- 4H-silicon carbide (space group P6_3mc), (C_{i} + N_{i}) complex, 4H polytype, charge -1, C1 symmetry, atom: the defect's N, with 1 C and 2 Si as neighbours: r2SCAN meta-GGA largest wavenumber from the one-atom partial Hessian (rest of the lattice frozen) 1157 cm^-1, ν̃_E (intermediate-stiffness axis, all other atoms fixed) 774 cm^-1, lowest vibrational wavenumber from the single-atom partial Hessian (all other atoms frozen) 354 cm^-1
- monoclinic HfO2 (space group P21/c), interstitial F, charge -1, C1 symmetry, atom: the defect's F, with 3 Hf and 6 O as neighbours: r2SCAN meta-GGA largest wavenumber from the one-atom partial Hessian (rest of the lattice frozen) 475 cm^-1, ν̃_E (intermediate-stiffness axis, all other atoms fixed) 399 cm^-1, lowest vibrational wavenumber from the single-atom partial Hessian (all other atoms frozen) 242 cm^-1
- α-quartz silicon dioxide (space group P3_221), (C_{O} + P_{Si}) complex, charge +1, C1 symmetry, atom: the defect's P, with 3 O and 1 C as neighbours: r2SCAN meta-GGA largest wavenumber from the one-atom partial Hessian (rest of the lattice frozen) 740 cm^-1, ν̃_E (intermediate-stiffness axis, all other atoms fixed) 722 cm^-1, lowest vibrational wavenumber from the single-atom partial Hessian (all other atoms frozen) 677 cm^-1
- silicon, (B_{Si} + N_{Si}) complex, charge 0, C3v symmetry, atom: the defect's N, with 3 Si as neighbours: r2SCAN meta-GGA largest wavenumber from the one-atom partial Hessian (rest of the lattice frozen) 601 cm^-1, ν̃_E (intermediate-stiffness axis, all other atoms fixed) 596 cm^-1, lowest vibrational wavenumber from the single-atom partial Hessian (all other atoms frozen) 334 cm^-1
- β-Si3N4 (space group P63/m), P on Si's site next to P on Si's site, charge -2, C1 symmetry, atom: the defect's P, with 4 N as neighbours: r2SCAN meta-GGA (remark: further local modes may be missing) largest wavenumber from the one-atom partial Hessian (rest of the lattice frozen) 760 cm^-1, ν̃_E (intermediate-stiffness axis, all other atoms fixed) 583 cm^-1, lowest vibrational wavenumber from the single-atom partial Hessian (all other atoms frozen) 562 cm^-1